DFT results

crystal	symmetry	case	theory	remark	total energy with respect to the Cc-ordered phase [meV per atom]
Cu2SiS3	Cm	-	r2SCAN	-	130.5
As3 Sn1 Zn2	Cm	ordered variant in Cm	LDA	doubtful: it includes the strain energy of another functional's geometry	10.32
Al1 Ga1 S1 Se2	Cm	Cm ordering, 71% unlike pairs	PBEsol	-	0.121
Hg1 Te3 Zn2	Cm	ordered variant in Imm2	Stillinger-Weber (force field)	-	0.162
Mg3 S2 Se1	Cm	-	TM	-	2.669
MgZn2Te3	Imm2	-	MACE-MPA-0 (machine-learned potential)	-	0.284
Hg3 Se1 Te2	Cm	ordered variant in Cm	PBEsol0	doubtful: it includes the strain energy of another functional's geometry	2.611
Hg1 Se1 Te1 Zn1	C2	P1 ordering, 67% unlike pairs	Stillinger-Weber (force field)	-	2.696